{"formula": "the reaction Mo(PF3)6* → Mo(PF3)5* + PF3* on Mo(110) precovered with 3.4 I per nm²", "case": "1.75 nm² cell", "xc": "harmonic transition-state theory on r2SCAN+rVV10//rev-vdW-DF2", "remark": "the same calculation in rev-vdW-DF2 missed its lab check on clean surfaces' barriers; a ligand is bound by another atom than usual; the barrier may be too high, as the path starts above the reactants' lowest state; only an estimate, as no saddle converged", "log10(kf/s⁻¹) at 200 °C": -8.9, "log10(kf/s⁻¹) at 300 °C": -4.9, "log10(kf/s⁻¹) at 400 °C": -2.0}
{"formula": "wurtzite GaN co-doped with Be (16.7% of cation sites) and Ge (16.7% of cation sites)", "case": "stress-free, one quasi-random Ga32Be8Ge8N48 cell", "xc": "DFT-LDA", "remark": "the same calculation in r2SCAN+rVV10 missed its lab check", "εxx^∞ (x ⊥ c)": 5.61, "optical dielectric constant along the c-axis": 5.82}
{"formula": "tetragonal MoSi2(110) surface (Mo/Si-terminated) containing one Mg-on-Si point defect at a depth of 4.5 Å", "xc": "rev-vdW-DF2", "remark": "this method missed its lab check on pure metals", "formation energy of substitutional Mg on the Si site (referenced to the elemental solids) [eV]": 1.45}
{"formula": "c-BN", "case": "B-site C complexed with N-site O, in its lowest form at each charge", "xc": "r2SCAN meta-GGA", "remark": "not checked against measurements", "V_rel (q = 0) [Å3]": 1.6, "strain derivative of the formation energy in charge state 0 under tensile biaxial strain in the (001) plane [meV/%]": -62, "rate of change of the formation energy with uniaxial-stress tensile strain along [110], q = 0, lowest value over orientations [meV/%]": -123, "highest slope of formation energy vs. tensile strain among defect orientations, uniaxial stress along [110], charge 0 [meV/%]": 61}
{"formula": "reactant complex (RC) of the oxidative addition Mo(CH2CHCHCH2)2(g) + SiH2Cl2(g) → Mo(CH2CHCHCH2)2(SiH2Cl)Cl(g)", "case": "triplet", "xc": "PW6B95-D3(BJ)//ωB97X-D3(BJ)", "remark": "not checked against measurements", "ΔH_298 with respect to the isolated reactants [kJ mol⁻¹]": -26.6}
{"formula": "gas-phase reaction Ru(dmpd)2 + Si(NH2)4 → Ru(dmpd)(NH2) + Si(NH2)3(CH(C(CH2)(CH3))2)", "case": "second reactant: a molecular model of an amino group; surface modeled: silicon nitride; dmpd: 2,4-dimethylpentadienyl", "xc": "transition-state theory with Eckart tunneling on ωB97M-V//ωB97X-D3(BJ)", "remark": "not checked against measurements; another of the model's groups binds in the highest saddle, which may lie too low; a lower saddle may exist", "log₁₀ of the rate coefficient in cm³ molecule⁻¹ s⁻¹ at 100 °C in the high-pressure limit": -41.1, "log₁₀ of the rate coefficient in cm³ molecule⁻¹ s⁻¹ at 200 °C in the high-pressure limit": -35.6, "log₁₀ of the rate coefficient in cm³ molecule⁻¹ s⁻¹ at 300 °C in the high-pressure limit": -32.2, "log₁₀ of the rate coefficient in cm³ molecule⁻¹ s⁻¹ at 400 °C in the high-pressure limit": -29.8}
{"formula": "WSi2 (C11b), (103)[010] symmetric tilt GB, Ti on W site", "case": "one solute atom per 1.00 nm²", "xc": "RPBE", "remark": "not checked against measurements", "Rice-Wang strengthening energy per solute atom (positive = strengthening, negative = embrittling), solute in its most stable site on either fracture surface [eV]": -0.65}
{"formula": "missing O atom with N added, near the boundary of amorphous ZrO2 on amorphous Al2O3", "case": "0.1 Å into the amorphous Al2O3 from interface 1", "xc": "HISS", "remark": "one site in one model; the same calculation in HSE06 missed its lab check", "(+2/0) charge transition level above the VBM of amorphous ZrO2 [eV]": 2.36, "(0/-1) charge transition level above the VBM of amorphous ZrO2 [eV]": 3.02}
{"formula": "CO adsorbed on Al/Cu-terminated θ-CuAl2(101)", "xc": "detailed balance with unit sticking on optB88-vdW//rev-vdW-DF2", "remark": "the same calculation in rev-vdW-DF2 missed its lab check on binding energies", "log₁₀ of the desorption rate coefficient in s⁻¹ at 200 °C": 9.7, "log₁₀ of the desorption rate coefficient in s⁻¹ at 300 °C": 10.8, "log₁₀ of the desorption rate coefficient in s⁻¹ at 400 °C": 11.6}
{"formula": "SiCl4 adsorbed on Ni-terminated δ-Ni2Si(100) (axes b < a < c) precovered with 2.9 PF3 per nm²", "case": "1.05 nm² cell", "xc": "optB88-vdW//rev-vdW-DF2", "remark": "the same calculation in rev-vdW-DF2 missed its lab check on clean surfaces", "E_ads (negative if bound) [eV]": -0.90, "E_ads − E_ads(clean surface), positive if weaker [eV]": 0.09}
{"formula": "F-43m InSb host with tin incorporated at 3.12% of the antimony lattice positions (4.5×10²⁰ cm⁻³)", "case": "periodic array of neutral dopants, at the undoped r2SCAN+rVV10 lattice, no spin-orbit coupling", "xc": "HSE06 on r2SCAN geometries", "remark": "not checked against measurements", "change in VBM energy due to doping, with the host atom cores as reference [eV]": 0.106, "fraction of spectral weight preserved at the valence band edge [%]": 96, "Sn character of the VBM [%]": 4.3, "energy shift of the bottom of the conduction band on doping, with the cores of the host atoms lined up [eV]": 0.067, "retained spectral weight at the conduction band minimum (CBM) [%]": 99, "percentage contribution of tin to the conduction band minimum (CBM) [%]": 1.2}
{"formula": "gaseous SnI4", "case": "name: tin tetraiodide", "xc": "G0W0@ωB97X-D3(BJ)//ωB97X-D3(BJ)", "remark": "not checked against measurements", "ionisation energy of occupied level 2, counted from the highest, degenerate levels grouped [eV]": 10.2, "ionisation energy of occupied level 3, counted from the highest, degenerate levels grouped [eV]": 10.6, "ionisation energy of occupied level 4, counted from the highest, degenerate levels grouped [eV]": 12.2, "ionisation energy of occupied level 5, counted from the highest, degenerate levels grouped [eV]": 15.9, "ionisation energy of occupied level 6, counted from the highest, degenerate levels grouped [eV]": 21.4, "ionisation energy of occupied level 7, counted from the highest, degenerate levels grouped [eV]": 22.3}
{"formula": "SiCl4(ads) → SiCl3(ads) + Cl(ads) on Mo3Si(110) (Si termination, C precoverage 8.9 nm⁻²)", "case": "1.35 nm² cell", "xc": "RPBE//rev-vdW-DF2", "remark": "the surface itself rearranges; may include a further rebuilding of the surface; a lower path may have been missed", "apparent activation barrier, referenced to the gas-phase reactant [eV]": 1.12}
{"formula": "antiferrodistortive SrTiO3", "case": "Sr-site Na complexed with Sr-site Na, charge -1, spin 1/2, about C1 symmetry, nucleus: Sr with 12 O at 2.63 to 2.92 Å, 2.92 Å from the atom with the most spin", "xc": "DD-PBE0 on HSE06 geometries", "remark": "this charge is never the stable one; some of the distortion may be the host's own; the isotropic part lacks core polarization", "⁸⁷Sr Fermi contact constant a [MHz]": 3.39, "⁸⁷Sr anisotropic hyperfine coupling b (A∥ = a + 2b) [MHz]": -0.13}
{"formula": "Hf1 O4 Zr1", "sg": "Pc, no. 7", "case": "Hf-site Ta complexed with Zr-site Y, an ordered alloy, in its lowest form at each charge", "xc": "HSE06 hybrid DFT", "remark": "the supercell may bias an open shell's anisotropy; not checked against measurements", "minimum principal component of the elastic dipole tensor, charge state -1, Fermi level at the valence band maximum (positive for expansion) [eV]": 2.5, "intermediate principal value of the elastic dipole tensor (positive = expansive) for charge state -1, Fermi level at the VBM [eV]": 8.5, "P1 in the -1 charge state for EF = Ev (elastic dipole principal values ordered P1 ≥ P2 ≥ P3, positive for dilatation of the crystal) [eV]": 10.4}
{"formula": "pristine (-111) facet of m-HfO2", "case": "Cl atom (in Cl3Ti; bonded to Ti) of the adsorbed product of the step TiCl3* → TiCl2* + Cl* (earlier: TiCl4 dissociates at its bond to Cl), coverage 0.76 per nm²", "xc": "r2SCAN on r2SCAN+rVV10 geometries", "remark": "the product may have lower forms", "Bader atomic charge q(Cl) in the electronic ground state [e]": -0.56, "Bader atomic charge q(Cl) in the core-hole final state, hole charge counted [e]": 0.11, "number of electrons gained by the adsorbate on core-hole formation from Bader analysis, which overestimates the charge transfer": 0.34}
{"formula": "wurtzite InN", "sg": "P63mc, no. 186", "case": "N-site As, neutral, 1e20 defects/cm³", "xc": "PBEsol (partly with r2SCAN force constants) + T-matrix and Boltzmann transport", "remark": "the same calculation in r2SCAN missed its lab check; the host's gap nearly or wholly closes in this functional", "mean defect-induced phonon scattering rate at 0.5 THz [ns⁻¹]": 0.030, "mean defect-induced phonon scattering rate at 1 THz [ns⁻¹]": 0.95, "mean defect-induced phonon scattering rate at 1.5 THz [ns⁻¹]": 22, "mean defect-induced phonon scattering rate at 2 THz [ns⁻¹]": 130, "mean defect-induced phonon scattering rate at 3 THz [ns⁻¹]": 55, "mean defect-induced phonon scattering rate at 4 THz [ns⁻¹]": 46}
{"formula": "C1 N1 Ti2", "sg": "I41/amd, no. 141", "case": "vacancy-mediated Y diffusion on the Ti sublattice, an ordered alloy", "xc": "RPBE on r2SCAN geometries", "remark": "not checked against measurements", "binding energy of the solute–vacancy pair (positive values mean binding) [eV]": 0.11}
{"formula": "bixbyite In2O3", "sg": "Ia-3", "case": "Au on In's site, charge +1, spin 1/2, on the In site with 6 O at a mean 2.18 Å, about Ci symmetry, nucleus: O with 3 In at 2.13 to 2.20 Å and 1 Au at 2.27 Å, 2.27 Å from the atom with the most spin, mean of 2 alike", "xc": "HSE06 hybrid DFT", "remark": "this charge is never the stable one", "¹⁷O A-tensor eigenvalue of smallest magnitude [MHz]": -42.2, "¹⁷O principal hyperfine coupling constant (middle by magnitude) [MHz]": -42.4, "largest-magnitude principal value of the ¹⁷O hyperfine tensor [MHz]": -161, "core-polarisation term of the isotropic ¹⁷O HFCC [MHz]": 34.1}
{"formula": "Ge(100)-(2×1) surface made up of H–Ge–Ge–SH dimers with all SH groups on one side of the row", "case": "band of the Ge-S stretch of S bonded to Ge and Hf (mixed with the Hf-S stretch of S bonded to Ge and Hf; one mode per cell) at the reacting site after the step S-H* + HfCl4 → S-HfCl3* + HCl, 1.3 nm² cell", "xc": "r2SCAN+rVV10", "remark": "the product may have lower forms", "vibrational frequency in the harmonic approximation [1/cm]": 374, "harmonic frequency ω of the deuterated analog (D for H) [1/cm]": 370}
{"formula": "zinc-blende GaAs", "case": "interstitial N, net spin 1 μB at charge 0 and 0 μB at charge -1", "xc": "r2SCAN meta-GGA", "configuration coordinate displacement ΔQ for the 0/-1 transition [amu^½ Å]": 5.45, "maximum atomic displacement between charge states 0 and -1 [Å]": 0.54}
{"formula": "bare Ir(111) surface", "case": "band of the Si-H stretch of SiH bonded to Cl and two Ir (one mode per cell) at the reacting site before the step SiH2Cl* → SiH2* + Cl* (earlier: SiH2Cl2 dissociates at its bond to Cl), 1.0 nm² cell", "xc": "r2SCAN+rVV10", "remark": "such values missed their lab check in r2SCAN+rVV10; one H had left the Si atom beforehand, which the equation doesn't show", "vibrational frequency in the harmonic approximation [1/cm]": 2221, "anharmonicity-corrected wavenumber (Morse model) [1/cm]": 2141, "harmonic frequency ω of the deuterated analog (D for H) [1/cm]": 1599}
{"formula": "HF-mediated aqueous cleavage, with H3O⁺, of the Si-Si bond of SiHF-Si on a cage edge, in a ten-atom silicon cluster model capped with H mimicking a (100) face", "case": "3 further explicit waters, etchant at 1 mol/L, its parts already together, associative path", "xc": "LC-ωPBE-D3(BJ)/SMD//B3LYP-D4", "remark": "this method missed its lab check; in ωB97M-V/SMD it lies below a neighboring minimum, so is no barrier from that side", "Gibbs free energy of the first transition state (Si-F bond formation and H transfer) relative to the separated reactants at 25 °C [kJ mol⁻¹]": 45.4}
{"formula": "amorphous oxide of In and Zn in the atomic ratio 5:1", "case": "O atom (bonded to 3 In and 1 Zn; 3.01 Å from the defect) at an O vacancy (charge +2; the missing O was bonded to 2 In and 1 Zn; nearest metals Zn at 2.1 Å, In at 2.5 Å, In at 2.5 Å, Zn at 2.6 Å and In at 3.4 Å)", "xc": "HSE06 on r2SCAN geometries", "remark": "such values missed their lab check; a learned potential made the glass", "¹⁷O C_Q [MHz]": 3.16}
{"formula": "gaseous MoCl5(OSiMe3)", "case": "name: pentachloro(trimethylsiloxo)molybdenum", "xc": "PBE0-D3(BJ)//ωB97X-D3(BJ)", "remark": "not checked against measurements", "IP_vert [eV]": 9.96, "electron affinity (vertical) [eV]": 4.03, "electron affinity (adiabatic) [eV]": 4.34, "VDE (anion) [eV]": 4.48}
{"formula": "Ir(001)/PbTiO3(001)/SrRuO3(001) capacitor, listed top to bottom, with SrO-ended SrRuO3 and tetragonal P4mm PbTiO3, in short circuit", "case": "17 cation planes thick, ending in TiO2, cubic perovskite SrRuO3 and fcc Ir strained to fit the film, abrupt single-domain model, polarized away from the top interface, reached by spontaneous reversal from the opposite polarity", "xc": "LDA on r2SCAN+rVV10 geometries", "remark": "the same calculation in HSE06 missed its lab check; carriers spilled into the film in r2SCAN+rVV10, so barriers and fields reflect a pinned band edge, not the interface", "n-type SBH (polarization away from the interface) [eV]": 0.32, "electron Schottky barrier height with polarization pointing toward the interface [eV]": -0.27, "EF − EV at the interface that the polarisation points away from [eV]": 1.27, "depth of the valence-band maximum below the electrode Fermi level (P toward the interface) [eV]": 1.86}
{"formula": "CH3CC adsorbed on silicon-terminated RhSi(011) with the MnP structure (lattice axes b < a < c) and a precoverage of 15.2 Si per nm²", "case": "1.58 nm² cell", "xc": "rev-vdW-DF2", "Bader charge on the adsorbate (net) [e]": -2.86, "adsorbate-induced work function change [eV]": -0.05, "highest unscaled harmonic adsorbate frequency ω_max [1/cm]": 2982}
{"formula": "Ti(N(CH3)2)Cl adsorbed on Si/Ti-terminated Ti5Si3(0001)", "xc": "rev-vdW-DF2", "remark": "this method missed its lab check; the program warned about an electronic state", "ΔE_form, energy zero set by solid Ti and CH4, NH3, HCl and H2 gases [eV]": -2.20}
{"formula": "zinc-blende GaSb", "case": "Ga-site Mn, charge -1, 5 unpaired electrons, no free-carrier scattering", "xc": "PBEsol (partly with r2SCAN force constants) + T-matrix and Boltzmann transport", "remark": "the same calculation in r2SCAN missed its lab check on dopants that give free carriers; the defect's scattering is probably a little low; leaves out scattering by the defect's spin or reorientation; the host's gap nearly or wholly closes in this functional", "κph (T = 300 K, n_def = 1 × 10¹⁷ cm⁻³) [W m-1 K-1]": 29.9, "lattice thermal conductivity at 300 K for a defect concentration of 1 × 10¹⁸ cm⁻³ [W m-1 K-1]": 29.5, "phonon contribution to the thermal conductivity at 300 K with 1 × 10¹⁹ defects per cm³ [W m-1 K-1]": 26.6, "phonon thermal conductivity at 300 K and a defect density of 1 × 10²⁰ cm⁻³ [W m-1 K-1]": 17.2, "lattice part of the thermal conductivity at 300 K with 1 × 10²¹ defects per cm³ [W m-1 K-1]": 7.95}
{"formula": "amorphous Si2N2O with 1.7 NH2, 3.4 OH and 3.4 NH per nm²", "case": "etch step (*N)(*O)2Si(NH2) + HCl(g) → (*N)(*O)SiCl(NH2) + *OH (HCl breaking the Si-O back bond), at the Si that starts bonded to O at 1.63, O at 1.64, N at 1.71 and N at 1.72 Å, whose 1.63 Å bond breaks, 1.18 nm² cell", "xc": "HSE06-D3(BJ)//r2SCAN+rVV10", "remark": "r2SCAN+rVV10 missed its lab check on barriers; a higher saddle may lie on the way; a proton is already shared or passed in the adsorbed state; its edge-sharing tetrahedra may be unusually reactive; one patch of a glass that a learned potential made; one site of one small amorphous model; the saddle covers only a later part of the step; the surface is metastable, as it has a lower form", "ΔE‡ relative to the adsorbed reactants [eV]": 1.27}
{"formula": "amorphous oxide of In and Zn in the atomic ratio 1:1", "case": "Zn atom (with a share of the trapped electrons; neighbours O at 1.95, 1.98 and 2.05 Å; nearest metal In at 2.64 Å; 1.61 Å from the defect) at an O vacancy (charge 0; the missing O was bonded to 3 In and 1 Zn; nearest metals Zn at 1.6 Å, In at 2.0 Å, In at 2.0 Å, In at 2.9 Å and In at 3.1 Å)", "xc": "LAK on r2SCAN geometries", "remark": "such values missed their lab check; a learned potential made the glass", "C_Q (e²qQ/h) of ⁶⁷Zn [MHz]": 11.8, "asymmetry ηQ of the quadrupole coupling tensor": 0.51}
{"formula": "isolated Au adatom on Ta(110) under 1.5% biaxial compressive strain", "xc": "r2SCAN+rVV10", "remark": "not checked against measurements", "lowest hopping diffusion barrier [eV]": 0.411}